First-principles data

r2SCAN gives VMo2CoP4 (P-3m1) an average volume of vanadium atoms by Bader partitioning of 9.6 Å³, an average volume of molybdenum atoms by Bader partitioning of 13.6 Å³, an average volume of cobalt atoms by Bader partitioning of 9.4 Å³ and an average volume of phosphorus atoms by Bader partitioning of 15.6 Å³.
r2SCAN predicts that Pd6Au2Sb (C2/m) has a computed SOC-corrected band gap of 0.00 eV.
r2SCAN shifted to the HSE06 gap predicts that B2 Cd1 O6 Zn2 (P1) has a long-wavelength refractive index of 1.75, an ε_∞ of 3.07, a n at 589 nm of 1.77, an optical anisotropy Δn in the long-wavelength limit of 0.095, a birefringence value (Δn) at λ = 589 nm of 0.101 and an Abbe no. of 50.
r2SCAN gives In4 Mg9 (I4/m) a real permittivity ε′ at 633 nm of -34 and an imaginary dielectric function ε_2(633 nm) of 18.